First-principles data

* SiH2I2 adsorbed on bare Pt(111), coverage 0.94 per nm², reacted: split into SiH (on Pt), H (on Pt) and 2 × I (on Pt), 1 Si-H and 2 I-Si bonds opened: vdW-DF2 minimum Si-Pt distance between adsorbate Si and surface Pt 2.32 Å
* neutral complex [Pd(CH₂N₅)(OH)(H₂O)₂] in water, square planar, singlet, ligand bound by 1 ring N; ligand, in any protonation state: 5-aminotetrazolate: ωB97M-V/SMD//B3LYP-D4 with 12 explicit outer waters total IAO charge of the explicit outer hydration shell -0.12 e
* bilayer of BP on WSSe in AbA Ca stacking (sites lettered from the bottom, anions upper case, WSSe as S-W-Se from the bottom), sites labeled bottom to top, uppercase for anions and lowercase for cations, strained to the same lattice parameter: HSE06 on r2SCAN+rVV10 geometries (remark: not checked against measurements) calculated energy gap 1.16 eV
* nickel monoaluminide [Pm3̄m], Nb randomly substituted for Al, defect site fraction 2.8/100 overall, 6% on Al sites, FM initial guess, static ions, mean over x, y and z, σ = σ_↑ + σ_↓: PBEsol + Kubo-Greenwood (remark: spin mixing could raise it) ρ0 38.5 μΩ·cm, residual resistivity per unit defect concentration 14 μΩ cm per % of sites
* the gas-phase reaction YCp2(SiH3) → YCp2 + SiH3: a collision-limit estimate on ωB97M-V//PBE0-D3(BJ) (remark: not checked against measurements) log10 of the upper limit to the high-pressure-limit rate constant (s⁻¹) at 200 °C -13.6
* gaseous YEt2(NH2), name: amidodiethylyttrium: binary-encounter-Bethe (BEB) theory on Hartree-Fock orbitals with an ωB97M-V threshold (remark: not checked against measurements) peak electron-impact TICS 18.9 Å², position of the maximum in the electron ionisation cross-section 72 eV
* amorphous phase of In-Ga-Zn-O with 3:1:2 cation stoichiometry, O atom (bonded to 1 In, 1 Ga and 1 Zn; to 2 In, 1 Ga and 1 Zn without the defect; 3.01 Å from the defect) at an O vacancy (charge +2; the missing O was bonded to 3 In; nearest metals In at 2.5 Å, In at 2.6 Å, In at 3.0 Å, Zn at 3.2 Å and Zn at 3.4 Å): r2SCAN meta-GGA (remark: such values missed their lab check; a learned potential made the glass) ¹⁷O quadrupole coupling constant (C_Q) 4.35 MHz, ηQ 0.52
* In–As bond oxidation in In(OH)₂(H₂O)-AsH₂ (InAs cluster model) by aqueous H₂O₂, 1 M etchant, +3 explicit H2O, multi-step oxidation: ωB97M-V/C-PCM//B3LYP-D4 (remark: this method missed its lab check; probably too high, as this functional overestimates saddles with a long O-O bond; the metal has fewer neighbors than in many solids, so may react far more easily than its film; the metal may hold too few waters; ωB97M-V's barriers on metals are below measured ones) largest free energy barrier at 25 °C measured from the reactants or any preceding minimum 124.3 kJ mol⁻¹, lg(k/s⁻¹) per bond from Eyring theory at 25 °C and c(etchant) = 1 mol/L -9.0
* non-crystalline Ga-Zn oxide of metal composition Ga:Zn = 1:2, H atom (of a hydroxyl; nearest O at 0.971 and 1.97 Å; its O has Zn at 1.93 Å (which has 4 O), Zn at 1.97 Å (3 O)) at interstitial H (charge -1; as a hydroxyl; nearest metals Zn at 2.4 Å, Zn at 2.5 Å, Zn at 2.6 Å, Zn at 2.6 Å and Ga at 3.2 Å): HSE06 on r2SCAN geometries (remark: such values missed their lab check, which had only other elements; a learned potential made the glass; metals trap two of the electrons, and in HSE06 such forms are almost never as stable as charge +1; includes a lasting rearrangement of the glass) C_Q(²H) 0.277 MHz, ηQ 0.03
* (2×1) reconstruction of clean Si(001), band of the wag of GeH2 bonded to two Ge (one mode per cell) at the reacting site after the step Ge2H6(g) → Ge2H5* + H* (at neighbouring atoms of two dimers in one row (bare Si and bare Ge)), supercell cross-section 2.4 nm²: r2SCAN+rVV10 (remark: not checked against measurements; the product may have lower forms) surface-normal component of the infrared intensity per cell 39 km/mol
* cleavage of CH₂CHCH₂* into CH₂CCH₂* + H* on a δ-Ni₂Si(100) slab (cell axes b < a < c) terminated by Ni and pre-covered by 1.9 Cl per nm², cell cross-section 1.05 nm^2: harmonic transition-state theory on r2SCAN+rVV10//rev-vdW-DF2 (remark: the same calculation in rev-vdW-DF2 missed its lab check on clean surfaces' barriers; the layer rearranges into a higher form than its reference, and a lower one may exist) log10 of the reverse rate coefficient in s⁻¹ per surface site at 300 °C, for unit coverages of the reacting species 10.5
* pentatitanium trisilicide [P6₃/mcm], magnesium hopping between interstitial positions: optB86b-vdW on r2SCAN geometries (remark: not checked against measurements) activation energy for migration in the [001] direction 0.99 eV, upper bound on the migration barrier for three-dimensional diffusion 3.55 eV, solution energy at the highest saddle point, relative to bulk Mg 3.57 eV